Computed values

Formula & System & Method & Remark & Result \\
\hline
reaction SiH3CH3* → CH3* + SiH3* on Si-terminated MnP-type RhSi(011) (axes b < a < c) precovered with 8.8 Cl per nm² & 1.58 nm² cell & r2SCAN+rVV10//rev-vdW-DF2 & the same calculation in rev-vdW-DF2 missed its lab check on clean surfaces' barriers; the saddle has no imaginary mode on a rigid slab; it binds differently on the clean surface & ΔE$_{TS}$ relative to the clean surface (gas-phase reference for both) -0.98 eV \\
gas-phase oxidative addition Ir(hfac)(CO) + SiH$_{2}$Cl$_{2}$ -> IrH(SiHCl$_{2}$)(hfac)(CO) (hfac = hexafluoroacetylacetonate) & hfac: hexafluoroacetylacetonate & ωB97X-D3(BJ) & - & Hirshfeld charge on Ir in the product 0.15 e \\
H-capped Si(111) (every first-layer Si bearing a single H) & ordered monolayer of the alkene C8H7F9 (Si-H* + R-CH=CH2 → Si-CH2CH2R*, R = 1H,1H,2H,2H-perfluorohexyl), 2.61 molecules per nm², 1 per cell & r2SCAN+rVV10 on rev-vdW-DF2 geometries & this kind of calculation missed its lab check; such changes were mostly too negative & work function shift ΔΦ on coating (vacuum-level step, excluding band bending) 0.02 eV \\
zinc blende AlN co-doped with 4.17% Ga and 4.17% Gd on the cation sites & stress-free, one quasi-random Al44Ga2Gd2N48 cell & r2SCAN+rVV10 & - & effective coordination number around Al 4.0; d$_{mean}$(Al), bond length 1.896 Å; effective coordination number around Gd 4.0; d$_{mean}$(Gd), bond length 2.206 Å; effective coordination number around Ga 4.0; d$_{mean}$(Ga), bond length 1.952 Å \\
shorted capacitor of wurtzite Al0.67Sc0.33N (0001) on Mo(110) and under Ti-ended TiN(111) & 8 cation planes thick, ordered alloy with zigzag chains of the rarer cation, bcc Mo and rock-salt TiN strained to fit the film, abrupt single-domain model & PBEsol on r2SCAN+rVV10 geometries & not checked against measurements; the top electrode is strained by up to 5.6%; such voltages were far off in lab checks, mostly with the wrong sign & V$_{bi}$ at D = 0 (top electron barrier minus bottom) -0.03 V \\
monoclinic Ga$_{2}$O$_{3}$ & Li-for-Ga substitution adjacent to a Li-for-Ga substitution, charge -1, spin 1/2, on the Ga site with 4 O at a mean 1.84 Å and the Ga site with 4 O at a mean 1.84 Å, about C2 symmetry, nucleus: Ga with 6 O at 1.94 to 2.10 Å, 1.94 Å from the atom with the most spin, mean of 2 alike & DD-PBE0 on HSE06 geometries & the isotropic part lacks core polarization & gallium-69 contact hyperfine constant -48.4 MHz; ⁶⁹Ga anisotropic hyperfine parameter b (A∥ = a + 2b) 0.50 MHz \\
supported Nb cluster (3 atoms) on clean TiO$_{2}$(110) in the rutile structure & unreacted with the surface & rev-vdW-DF2 & the same calculation in r2SCAN+rVV10 missed its lab check; rests on an intact structure that is metastable against reacting with the surface; depends on the slab's thickness & heaped or upright minus flat-lying energy difference 0.96 eV \\
amorphous In-Zn-O with In:Zn = 5:1 & O atom (bonded to 4 In; 3.10 Å from the defect) at an O vacancy holding one H (charge +1; as H on metal; the missing O was bonded to 3 In; nearest metals In at 2.0 Å, In at 2.0 Å, In at 2.2 Å, Zn at 3.3 Å and In at 3.6 Å) & r²SCAN & such values missed their lab check; a learned potential made the glass & C_Q (e²qQ/h) of ¹⁷O -1.95 MHz; electric field gradient asymmetry parameter 0.68 \\
clean GaP(001)-2×4 with mixed dimers & reaction H2S(g) → SH* + H* (dissociative adsorption; SH goes to the Ga atom and H to the P atom) at the two atoms of one dimer (bare Ga and bare P), 2.36 nm² cell & rev-vdW-DF2//r2SCAN+rVV10 & r2SCAN+rVV10 missed its lab check on barriers & transition-state energy above the adsorbed reactants 0.29 eV; transition-state energy relative to the separated reactants -0.21 eV; reverse barrier 0.92 eV \\
adsorbed W monomer at a type-B step (triangular microfacet) on Cu(111) & - & transition-state theory on r2SCAN+rVV10 & this method missed its lab check on barriers; the adatom is metastable, as it's lower once it enters or rearranges the surface; functionals disagree on its spin; the prefactor is assumed, and may be tenfold off; only a scale, as the barrier is under 3 kT & Γ$_{ex}$ per path for step descent at 25 °C 6.3e+11 s⁻¹; Γ$_{ex}$ per path for step descent at 100 °C 6.9e+11 s⁻¹; Γ$_{ex}$ per path for step descent at 250 °C 7.7e+11 s⁻¹; Γ$_{ex}$ per path for step descent at 400 °C 8.2e+11 s⁻¹ \\
α-cristobalite SiO2(101) with 4.9 single silanols per nm² & band of the bend of OH bonded to Si (mixed with the Si-O stretch of OH bonded to Si; the higher in wavenumber of 2 such; one mode per cell) at the reacting site after the step La-O-H* + HfCl4 → La-O-HfCl3* + HCl (earlier: LaCp3 binds at O-H and loses Cp as CpH, then H2O replaces the grafted group's Cp with OH, releasing CpH (twice)), 1.6 nm² cell & r2SCAN+rVV10 & the product may have lower forms & contribution of the assigned motion to the band 64 % \\
AlH3(N(CH3)3) adsorbed on Al/Co-terminated CoAl(110) precovered with 6.6 Cl per nm² & 0.91 nm² cell & rev-vdW-DF2 & the layer rearranges into a higher form than its reference, and a lower one may exist & Bader charge on the adsorbate (net) 0.50 e; Δφ on adsorption -1.60 eV; largest harmonic frequency of the adsorbed species 3071 cm^-1 \\